First-principles data

MnFeCo3Ni3 intermetallic [Cmmm] | MEAM (force field) | polycrystalline shear wave velocity: 3.091 km s⁻¹ | elastic Debye temperature θD: 459.9 K
Y5CoAg4 [P4/mmm] | HSE06 | calculated band gap Eg: 0.0 eV
SnSiO4 [P312] | SCAN+rVV10 | direction-averaged hole mass mh (harmonic mean): 1.575 mₑ
Li2CdGeS3Se [Cm] | r²SCAN | isotropic shear modulus μ (Hill approximation): 18.80 GPa | VRH Young's modulus: 49.16 GPa | Voigt-Reuss-Hill Poisson ratio ν_VRH: 0.308 | longitudinal sound velocity vl (polycrystalline): 4.373 km s⁻¹ | polycrystalline shear wave velocity: 2.305 km s⁻¹
hafnium iron platinum antimonide (Hf2FePtSb2) [I-42d], (001)-plane biaxial strain: +2.4% | r²SCAN+rVV10 | average volume per atom: 20 Å³ per atom
In2AlP2As [Cm] | PBEsol | heat of formation: -0.3 eV per atom
PbSe2 [Pbcn] | MACE-MPA-0 (machine-learned potential) | average volume per atom: 31 Å³ per atom
Zr2Mo3Ni intermetallic [R-3m] | SevenNet-l3i5 (machine-learned potential) | elastic modulus C44: 28.89 GPa | Voigt-Reuss-Hill Poisson ratio ν_VRH: 0.421 | longitudinal sound velocity vl (polycrystalline): 4.973 km s⁻¹ | polycrystalline shear wave velocity: 1.836 km s⁻¹ | elastic Debye temperature θD: 239.2 K